Computed values

Crystal	Symmetry	Functional	net magnetization [μB/atom]
tetragonal Rb4PtGe4	I-4	PBE	0.00
tetragonal YbHf2Ta3Ge3	P4/nmm	r2SCAN	0.00
TiBe2ZnGe2	P4mm	r2SCAN+rVV10	0.00
cubic Sr2Rh4H13	F-43m	r2SCAN	0.00
rhombohedral TlGa4AsP4	R3m	r2SCAN+rVV10	0.00
rhombohedral Ag3Cu3Au2S4	R-3m	r2SCANh	0.00
cubic K2GdReH6	Fm-3m	r2SCAN	0.70
U2TaC3	P-6m2	r2SCAN	0.27
hexagonal TlLaO2	P63/mmc	HSE06	0.00
orthorhombic Sc2Ir3Si2	Pbam	r2SCAN	0.00
orthorhombic MnPtAu	Imm2	PBE	0.00
chalcopyrite magnesium silicon nitride	-	r2SCAN	0.00
IrF7	Aea2	r2SCAN	0.00
rhombohedral ThIBr	R3m	r2SCAN+D4	0.00
NaMoO2	P-1	r2SCAN+rVV10	0.00
orthorhombic Li2MgSiO4 (lithium magnesium orthosilicate)	Pmn21	r2SCAN	0.00
CsCuHgSe2	I-4m2	r2SCAN+rVV10	0.00
hexagonal LaIr3PbB	P6/mmm	r2SCAN	0.00
monoclinic NaLi3Ba	Cm	r2SCAN	0.00
rhombohedral BaZrCl6	R-3	PBE	0.00
trigonal La2NiH6	P3m1	r2SCAN	0.00
hexagonal WRe3N	P63mc	r2SCAN	0.00
RbNiAlF7	P4mm	r2SCAN	0.10
hexagonal MoFeAl4	P6422	r2SCAN	0.34